* 3R-tungsten(IV) selenide (R3m), selenium-on-tungsten antisite: DD-RSH-CAM donor level (+1/0) above Ev 0.10 eV, donor level (+1/0) below Ec 1.45 eV, acceptor level (0/−1) above Ev 0.80 eV, acceptor level (0/−1) below Ec 0.74 eV, double acceptor level (−1/−2) above Ev 1.39 eV, double acceptor level (−1/−2) below Ec 0.16 eV
* YZnAl (10-12) surface (P63/mmc), top layer ZnAl, then 2 Y: r²SCAN average surface stress (fxx + fyy)/2 (positive in tension) 0.8 N/m
* Ca5AgO6 (10-1) surface (C2/m), top layer O, then Ca5AgO4: r²SCAN O surface-atom displacement along the outward normal, referenced to the slab center 0.03 Å
* ScSbSe3 (P21/m), nickel-on-scandium substitution: r2SCAN+rVV10 with HSE06 band edges (remark: further charges may be stable) transition level (−1/−3) above Ev 0.78 eV, transition level (−1/−3) below Ec 0.35 eV
* Al4SnSe7 (Pc), fluorine-on-selenium substitution, Wyckoff position 2a (0.37, 0.42, 0.69): r2SCAN+rVV10 with HSE06 band edges (remark: further charges may be stable) transition level (+1/−1) above Ev 2.28 eV, transition level (+1/−1) below Ec 0.93 eV
* ordered Hf0.5Zr0.5O2 (Pc), defect pair of the oxygen self-interstitial and a fluorine-on-oxygen substitution, ordered alloy: HSE06 (remark: the host may rearrange around F_O–O_i(0)) E_bind (> 0 is attractive) for neutral pair from neutral constituents 2.96 eV
* ordered Sb2Se1.5S1.5 (010) surface (Pmc21), top layer S, then Sb, Se, Se and Sb, from the bulk band edges: HSE06 ionisation energy 6.23 eV
* Zn4P6N12S (I-43m), fluorine-on-sulfur substitution: r2SCAN with HSE06 band edges (remark: further charges may be stable) E_ZPL (hole capture, initial charge -1) 3.37 eV, relaxation energy for hole capture in charge state -1 1.48 eV, average phonon energy ⟨ħω⟩ for hole trapping at a defect of charge -1 34 meV, lower-bound Huang-Rhys factor for capture of a hole by the defect with charge -1 43.0, classical barrier ΔEb for non-radiative hole capture in the -1 charge state 0.60 eV, photoluminescence peak energy for radiative recombination of a valence-band hole with the defect in charge state -1 1.89 eV
* Zn0.25Cd0.75TiO3 (R-3), random solid solution: r²SCAN average nearest-neighbor distance d(Zn–O) 2.19 Å, average nearest-neighbor distance d(Cd–O) 2.30 Å
* BaPtAs2 (010) surface (Cmcm), top layer As, then Ba: r²SCAN average surface stress (fxx + fyy)/2 (positive in tension) 0.7 N/m
* beta-trisilicon tetranitride, defect pair of a nitrogen monovacancy and a boron-on-silicon substitution: PBE0 transition level (+2/0) above Ev 1.54 eV
* Sc0.233Sr0.767Ge (Cmcm), random alloy: r²SCAN mixing enthalpy ΔH_mix 102.9 meV per atom, regular solution parameter Ω 1.151 eV per shared site, calculated density 4.69 g cm⁻³, unit-cell volume increase over the Vegard value 1.2 %
* CaTi2O4-type magnesium aluminum oxide (001) surface, top layer a half-occupied layer of O, then Al, from the bulk band edges: r²SCAN electron affinity 1.40 eV
* calcium ferrite-type strontium indium oxide, tin-on-indium substitution, 4c site (0.08, 0.25, 0.89): HSE06 (remark: further charges may be stable) donor level (+1/0) above Ev 3.46 eV, donor level (+1/0) below Ec 0.02 eV
* Cu2HgO4 (I41/a), carbon-on-oxygen substitution: r2SCAN with HSE06 band edges (remark: further charges may be stable) double donor level (+2/+1) above Ev 0.71 eV, double donor level (+2/+1) below Ec 0.89 eV
* Ti3NiAl2N (Fd-3m), neutral N vacancy, N-rich: r²SCAN E_f (unrelaxed) 4.97 eV, change in net magnetic moment 0.0 Bohr magnetons